First-principles data

crystal; symmetry; method; number of electrons in occupied 4d states per Zr atom; centre of gravity of the occupied Zr 4d states with respect to the Fermi energy [eV]; number of electrons in occupied 3d states per Ti atom; centre of gravity of the occupied Ti 3d states with respect to the Fermi energy [eV]; number of electrons in occupied 5s states per Sb atom; centre of gravity of the occupied Sb 5s states with respect to the Fermi energy [eV]
ZrTi3Sb2; #26; r2SCAN; 3.4; -2.13; 3.0; -1.52; 1.5; -10.53